{"formula": "pristine Ru(0001)", "case": "tetrakis(dimethylamido)hafnium adsorbed on a full inhibitor layer of trimethylamine (bound by NMe3 → C3H8N* + ½ H2; 3.2 per nm²), supercell area of 1.57 nm²", "xc": "r²SCAN+rVV10", "shortest Hf–H distance between the molecule and an inhibitor (Hf in the molecule, H in the inhibitor) [angstrom]": 3.41, "z-position of the precursor Hf relative to the top heavy atom of the undisturbed layer [angstrom]": 3.6, "net QTAIM (Bader) charge of the adsorbed species [e]": -0.02}
{"formula": "pristine W(110)", "case": "HfCl4 adsorbed on a full inhibitor layer of 2,2,6,6-tetramethyl-3,5-heptanedione (enol) (bound by Hthd → C11H19O2* + ½ H2; 1.3 per nm²), supercell area of 1.48 nm²", "xc": "r²SCAN+rVV10", "remark": "it binds more strongly between the inhibitors", "shortest Hf–H distance between the molecule and an inhibitor (Hf in the molecule, H in the inhibitor) [angstrom]": 3.25, "z-position of the precursor Hf relative to the top heavy atom of the undisturbed layer [angstrom]": 1.5, "net QTAIM (Bader) charge of the adsorbed species [e]": -0.03}
{"formula": "non-crystalline HfO₂ with 6.7 surface OH groups per square nanometer", "case": "HfCl4 adsorbed on a full inhibitor layer of ethanol (bound by EtOH + OH* → C2H5O* + H2O; 5.9 per nm²), supercell area of 1.19 nm²", "xc": "r²SCAN+rVV10", "remark": "one patch of a glass that a learned potential made", "shortest Hf–H distance between the molecule and an inhibitor (Hf in the molecule, H in the inhibitor) [angstrom]": 2.85, "z-position of the precursor Hf relative to the top heavy atom of the undisturbed layer [angstrom]": -0.2, "net QTAIM (Bader) charge of the adsorbed species [e]": 0.01}
{"formula": "pristine Cu(111)", "case": "tetrakis(dimethylamido)hafnium adsorbed on a full inhibitor layer of 1,3-dimethylimidazol-2-ylidene (bound by IMe → C5H7N2* + ½ H2; 3.4 per nm²), supercell area of 1.48 nm²", "xc": "r²SCAN+rVV10", "shortest Hf–H distance between the molecule and an inhibitor (Hf in the molecule, H in the inhibitor) [angstrom]": 3.15, "z-position of the precursor Hf relative to the top heavy atom of the undisturbed layer [angstrom]": 3.1, "net QTAIM (Bader) charge of the adsorbed species [e]": -0.01}